Computed values

rev-vdW-DF2 predicts that bond scission in HCOOH* to give HCO* and OH* on Mo(110) with a pre-existing CO adlayer of density 7.1 nm⁻² (simulation cell of 1.12 nm² in the surface plane) (remark: this method missed its lab check on clean surfaces' barriers; the layer rearranges into a higher form than its reference, and a lower one may exist) has a reverse activation barrier from the separately adsorbed products of 1.73 eV.

r2SCAN predicts that an O atom (neighbours Ga at 1.92 Å (which has 4 O), Ga at 2.00 Å (5 O), In at 2.32 Å (6 O), In at 2.34 Å (6 O); 2.5 Å from the defect) at an O vacancy (charge +2; the missing O was bonded to 3 In and 1 Ga; nearest metals In at 2.0 Å, In at 2.0 Å, Ga at 2.2 Å, In at 2.6 Å and Ga at 3.7 Å) in amorphous indium-gallium oxide (3:1 In:Ga) (remark: such values missed their lab check; a learned potential made the glass) has a quadrupole coupling C_Q of ¹⁷O of 2.72 MHz and a field-gradient asymmetry η of 0.60.

HSE06 gives a pair made of scandium at the hafnium position and an oxygen vacancy in HfO2 (hafnium dioxide) (space group Pca21, no. 29) (ground-state configuration in each charge state) (remark: not checked against measurements) a lowest principal value of the elastic dipole (positive if it expands the crystal) (charge -1, Fermi level at the valence band top) of -4.3 eV, a middle principal value of the elastic dipole (positive if it expands the crystal) (charge -1, Fermi level at the valence band top) of -3.1 eV and a highest principal value of the elastic dipole (positive if it expands the crystal) (charge -1, Fermi level at the valence band top) of 1.5 eV.

r2SCAN gives one hydrogen atom introduced into the amorphous Ru80P20 structure (1.70, 1.72 and 1.82 Å from nearby ruthenium atoms, at the highest TS of one cell's lowest-barrier percolating path) (remark: a learned potential made the glass) a Bader charge of H of -0.18 e, a rough partial volume of H of 3.3 Å³ and a largest displacement of a host atom (one of Ru) of 0.37 Å.

r2SCAN gives a pair made of a nitrogen-on-oxygen antisite defect and an oxygen vacancy in sinoite (disilicon dinitride oxide) (ground-state configuration in each charge state) (remark: the supercell may bias an open shell's anisotropy; not checked against measurements) a lowest principal value of the elastic dipole (positive if it expands the crystal) (charge 0) of -13.2 eV, a middle principal value of the elastic dipole (positive if it expands the crystal) (charge 0) of -3.0 eV and a highest principal value of the elastic dipole (positive if it expands the crystal) (charge 0) of 0.0 eV.

optB86b-vdW on r2SCAN geometries gives Ga_i diffusion in MoP (molybdenum monophosphide) (space group P-6m2, no. 187) (remark: not checked against measurements) a migration barrier (within the (001) plane) of 0.85 eV, a migration barrier (in all three dimensions) of 0.91 eV and a solution energy at the highest saddle (against bulk Ga) of 6.34 eV.

harmonic transition-state theory on r2SCAN+rVV10//rev-vdW-DF2 gives the reaction H2O* → OH* + H* on Ir(211) precovered with 1.8 CH2CHCH2 per nm² (1.09 nm² cell) (remark: the same calculation in rev-vdW-DF2 missed its lab check on clean surfaces' barriers; any barrier to entering the layer is left out) a log10 of the reaction probability per collision from the gas (300 °C, if the layer doesn't block it) of -0.7.

RPBE on r2SCAN geometries predicts that Rh migration by the vacancy mechanism in CoSi2 (space group Fm-3m) (on Co's site, paired with a vacancy of Co, rich limits set by the pure elements or spontaneous vacancies, ignoring other compounds) (remark: the same calculation in r2SCAN missed its lab check; an upper bound; diffusion in real samples may be far faster) has an activation energy of diffusion with equilibrium vacancies (Co-rich) of 4.25 eV and an activation energy of diffusion with equilibrium vacancies (Si-rich) of 3.01 eV.

r2SCAN on HSE06 geometries gives a pair made of lanthanum at the zirconium position and an oxygen vacancy in monoclinic zirconium oxide (charge 0, spin 1/2, on the O site with 3 Zr at a mean 2.09 Å, about C1 symmetry, nucleus: Zr with 6 O at 2.07 to 2.17 Å, 3.6 Å from the atom with the most spin) (remark: not checked against measurements) a quadrupole coupling eQVzz/h of ⁹¹Zr of -55.9 MHz.

HSE06 ΔSCF on r2SCAN+rVV10 geometries gives a surface O atom (bonded to Ti; accepting an H bond from N, accepting 2 H bonds from O; 0.2 Å below the adsorbate-free surface's top heavy atom) beside reacted trimethyl(pyrrolidino)silane (turned into C7H18NSi (with H from the slab, with no bond to the surface)) on hydroxylated (001) face of anatase-phase TiO2 bearing 4.7 terminal OH groups per square nanometer (at a coverage of 0.78/nm²) (remark: its lab check passed, but had no case like this; the real surface's full reconstruction is left out; other products may be lower) a core-level O 1s binding energy (from the vacuum level of the adsorbate-free surface, calibrated to one measured line) of 535.30 eV and a core-level O 1s binding-energy shift (relative to the substrate's own line) of -0.45 eV.

optB88-vdW on rev-vdW-DF2 geometries predicts that an ordered monolayer of the sulfonic acid C6H6O3S (R-SO3H → RSO3* + ½ H2, R = phenyl) on (111) face of bare rhodium (3.22 molecules per square nanometre, with 1 in the computational cell) (remark: not checked against measurements) has a reaction energy per molecule (from the uncoated surface and the gas, negative if favourable) of -1.54 eV.

PBEsol ΔSCF on r2SCAN+rVV10 geometries predicts that an N atom (in C6H18N3Ti; bonded to 2 C and Ti; accepting an H bond from O; one of 3 alike) of the adsorbed product of the step O-H* + Ti(NMe2)4 → O-Ti(NMe2)3* + HNMe2 on (OH + H)/Ge(100)-(2×1) (one pair per dimer, all OH on one side of the row) (at a coverage of 0.78/nm²) (remark: not checked against measurements; the product may have lower forms) has a core-level N 1s binding-energy shift (relative to N bonded to 2 C and Ti in gaseous Ti(NMe2)4) of -0.39 eV.